Simulation summary

At the r2SCAN+D3(BJ)-ATM+SOC level, PtOS (P4/nmm) shows a cell volume per atom of 12.6 Å³/atom.

According to DFT-PBE, AgReS4 (I41/amd) has a cell volume per atom of 26.7 Å³/atom.

At the DFT (LDA) level, K4ZnBiAs (R3m) shows a cell volume per atom of 37.0 Å³/atom.

According to MACE-MPA-0 (machine-learned potential), Mo3WSi8 (Immm) has a cell volume per atom of 13.6 Å³/atom.